Computed values

DFT-r2SCAN run on CoMnS2 in P3m1 finished: magnetisation = 0.00 T, lead of parallel spins over the best other order = -203 meV per magnetic atom
r2SCAN+U run on K2CoCl6 in Fm-3m (remark: the magnetic order is undecided) finished: largest atomic moment = 2.65 μB, magnetisation = 0.16 T, size of the spin polarisation at Fermi level = 96 %, lead of parallel spins over the best other order = 3 meV per magnetic atom
r2SCANh run on Y(IO3)2Cl in R-3m finished: volume = 19.3 Å³/atom
DFT-r2SCAN run on Os2HfGe in Fm-3m, treated as non-magnetic finished: density = 17.06 g/cm³, cohesive energy = 6.93 eV/atom, states at Fermi level = 0.025 per eV per atom